Simulation summary

Within SevenNet-l3i5 (machine-learned potential), HfTaIr2 (Pm) is found to have a formation energy per atom of -0.7 eV per atom. Within r2SCAN, SrCa3Ag6Al2 (R3m) is found to have a formation energy per atom of -0.3 eV per atom. BiAsTe3 (P21/m) was studied in optB86b-vdW (remark: doubtful: it includes the strain energy of another functional's geometry), where its formation energy per atom equals -0.1 eV per atom. ZrTiNb2N4 (Pmm2) was studied in MACE-MPA-0 (machine-learned potential), where its formation energy per atom equals -1.4 eV per atom.